{"formula": "rutile TiO2 with 1 S for O in 16 formula units", "case": "stress-free, space group Fmm2, the ideal rutile cell's axes a ≤ b", "xc": "GGA-PBEsol", "remark": "not checked against measurements; the rutile cell can't hold a distortion that may lower it; undoped rutile TiO2 comes out much too soft; includes local shifts around the defects", "average Ti polar off-centering along a [angstrom]": 0.017, "mean Ti polar displacement along the b axis [angstrom]": 0.017, "mean polar displacement Δ_Ti along c [angstrom]": 0.000}
{"formula": "(111) CaTiO₃/CaHfO₃ perovskite SL", "case": "2 and 2 cation planes in turn, stress-free, space group Pc, pseudocubic axes a ≤ b ≤ c", "xc": "GGA-PBEsol", "remark": "not checked against measurements", "average Ti polar off-centering along a [angstrom]": 0.015, "mean Ti polar displacement along the b axis [angstrom]": 0.007, "mean polar displacement Δ_Ti along c [angstrom]": 0.007, "ionic polarization calculated from formal charges [μC/cm2]": 0.3}
{"formula": "anatase cell of 16 TiO₂ units with 1 Ga and 1 Sb occupying Ti positions", "case": "lowest arrangement found, stress-free, space group Pm, the ideal anatase cell's axes a ≤ b", "xc": "LDA", "remark": "not checked against measurements; includes local shifts around the defects", "average Ti polar off-centering along a [angstrom]": 0.000, "mean Ti polar displacement along the b axis [angstrom]": 0.005, "mean polar displacement Δ_Ti along c [angstrom]": 0.008, "ionic polarization calculated from formal charges [μC/cm2]": 0.9}
{"formula": "Hf-substituted Ruddlesden-Popper Sr₅Ti₄O₁₃ (1 Hf on Ti sites per 2 f.u.)", "case": "stress-free, space group C2, the ideal Ruddlesden-Popper cell's axes a ≤ b", "xc": "LDA", "remark": "not checked against measurements; functionals disagree on whether it's polar; includes local shifts around the defects", "average Ti polar off-centering along a [angstrom]": 0.000, "mean Ti polar displacement along the b axis [angstrom]": 0.000, "mean polar displacement Δ_Ti along c [angstrom]": 0.001, "ionic polarization calculated from formal charges [μC/cm2]": 0.5}
{"formula": "RP-phase Sr₅Ti₄O₁₃ co-doped with 2 K at the Sr site and 2 Ta at the Ti site per 2 f.u.", "case": "lowest arrangement found, stress-free, space group C2, the ideal Ruddlesden-Popper cell's axes a ≤ b", "xc": "LDA", "remark": "not checked against measurements; includes local shifts around the defects", "average Ti polar off-centering along a [angstrom]": 0.000, "mean Ti polar displacement along the b axis [angstrom]": 0.000, "mean polar displacement Δ_Ti along c [angstrom]": 0.003}
{"formula": "Pb-substituted perovskite BaTiO₃ (2 Pb on Ba sites per 8 formula units)", "case": "one quasi-random cell, stress-free, space group Cm, pseudocubic axes a ≤ b ≤ c", "xc": "GGA-PBEsol", "remark": "not checked against measurements; includes local shifts around the defects", "average Ti polar off-centering along a [angstrom]": 0.066, "mean Ti polar displacement along the b axis [angstrom]": 0.066, "mean polar displacement Δ_Ti along c [angstrom]": 0.168}
{"formula": "perovskite (CaTiO₃)_8 containing 1 Ca-site Sr and 1 Ti-site Hf", "case": "one quasi-random cell, stress-free, space group P1, pseudocubic axes a ≤ b ≤ c", "xc": "r2SCAN+rVV10", "remark": "not checked against measurements; the perovskite cell's tilts and polarity may come from its cation order; includes local shifts around the defects", "average Ti polar off-centering along a [angstrom]": 0.004, "mean Ti polar displacement along the b axis [angstrom]": 0.051, "mean polar displacement Δ_Ti along c [angstrom]": 0.053}
{"formula": "perovskite (BaTiO₃)_8 cell with In occupying 1 and Nb occupying 1 of the Ti positions", "case": "lowest arrangement found, stress-free, space group Cm, pseudocubic axes a ≤ b ≤ c", "xc": "LDA", "remark": "not checked against measurements; includes local shifts around the defects", "average Ti polar off-centering along a [angstrom]": 0.063, "mean Ti polar displacement along the b axis [angstrom]": 0.063, "mean polar displacement Δ_Ti along c [angstrom]": 0.130}
{"formula": "a (100) superlattice of rutile TiO2 and HfO2", "case": "7 and 1 cation planes in turn, stress-free, space group P2, the ideal rutile cell's axes", "xc": "GGA-PBEsol", "remark": "not checked against measurements; the rutile cell can't hold a distortion that may lower it; functionals disagree on whether it's polar; undoped rutile TiO2 comes out much too soft", "average Ti polar off-centering along a [angstrom]": 0.000, "mean Ti polar displacement along the b axis [angstrom]": 0.000, "mean polar displacement Δ_Ti along c [angstrom]": 0.092}
{"formula": "perovskite CaTiO₃ with 1 Sc substituting for Ti and 1 H interstitial per 8 formula units", "case": "lowest arrangement found, stress-free, space group P1, pseudocubic axes a ≤ b ≤ c", "xc": "r2SCAN+rVV10", "remark": "not checked against measurements; includes local shifts around the defects", "average Ti polar off-centering along a [angstrom]": 0.016, "mean Ti polar displacement along the b axis [angstrom]": 0.001, "mean polar displacement Δ_Ti along c [angstrom]": 0.075}